The band of the O-H stretch of weakly hydrogen-bonded OH bonded to Si (the higher in wavenumber of 2 such; 3 modes per cell) at the reacting site after the step O-SiMe3* + [AlMe2(OiPr)]2 → O-Al2Me3(OiPr)2* + SiMe4 (earlier: SiMe3(NMe2) binds at O-H and loses NMe2 as HNMe2) on OH-terminated α-cristobalite SiO$_2$(101) with 4.9 single Si-OH groups per nm² (slab model with a cell area of 1.6 nm²) was studied in DFT-PBEsol (remark: the product may have lower forms), where its average interatomic distance in the bonds that stretch equals 0.978 Å.